Calculated properties

Formula; Space group; Case; Method; Remark; Result; experimental value
potassium sodium gallium hydride (KNa2GaH6); Fm-3m, no. 225; -; DFT-PBEsol; -; E_form 0.04 eV atom⁻¹; -
Sn5CdTe2S4; C2/m, no. 12; -; DFT-r2SCAN; doubtful: the cell and its end members may not have kept one structure; E_mix (ref. CdSn5Te6 and CdSn5S6, both C2/m) 40.89 meV per atom; -
LiMgPtSb; F-43m; (110) surface, 9.1 Å film; DFT-PBEsol; -; γ_surf 0.60 J/m²; -
chromium iodide (CrI3); R-3, no. 148; two-dimensional crystal, 2-layer stack; rVV10; -; magnetic moment 0.75 Bohr magnetons per atom; -
V4N3; -; (100) film, about 8 Å thick, with Fe for the outermost V; DFT-PBEsol; -; electron work function 4.40 eV; -
calcium iridium gallium silicide (CaIr2GaSi); -; film, in (100) orientation,, ≈8-Å-thick layer, indices in the ordered crystal's lattice basis; DFT-HSE06; -; N(E) within ~0.2 eV of EF 0.324 states/eV per atom; -
lanthanum gold oxide (LaAuO3); P21/m, no. 11; (100) slab, 3.8 Å thick film; HSEsol; -; calculated minimum direct band gap 3.312 eV; -
lead tin telluride (Pb4SnTe5); I4/mmm, no. 139; (100) slab, 9.1 Å thick film; DFT-PBEsol; -; calculated minimum direct band gap 0.625 eV; Pb0.8Sn0.2Te (alloy, Fm-3m): band gap 0.21 eV (300 K, p-type, electrolyte contact, near-surface region, capacitance-voltage extrapolation)
TaNi4Al5 intermetallic; P4/mmm, no. 123; (110) slab, 4.0 Å thick film; HSE12s; -; electron work function 4.59 eV; -
Hf6CO2; P-31m; -; DFT-HSE06; -; mean atomic volume 15.6 Å^3/atom; -
Hf4Fe intermetallic; I4/m, no. 87; -; DFT-HSE06; doubtful: it includes the strain energy of another functional's geometry; E_form 0.10 eV atom⁻¹; -
scheelite-type VYO4; -; neutral vanadium on the Y site, 24 atoms per supercell; r2SCANh; -; "calculated gap between the highest occupied and lowest unoccupied levels 2.295 eV; total magnetization of the cell 2 Bohr magnetons"; -
ScPt5P; P4/mmm; neutral P vacancy, 28-atom cell, from the pure elements; DFT-HSE06; doubtful: it includes the strain energy of another functional's geometry; formation energy E_f 3.56 eV; -
IrPtSn4; P4/mmm; (101) surface, 11.1 Å film; DFT-r2SCAN; -; γ_surf 0.68 J/m²; -
magnesium zinc oxide (Mg5ZnO6); P-4m2, no. 115; (110) slab, 7.9 Å thick film; DFT-r2SCAN; -; γ_surf 1.11 J/m²; -
KIrS2; P-3m1; (11-20) surface, 3.7 Å film; DFT-HSE06; -; valence band maximum below the vacuum level 3.58 eV; -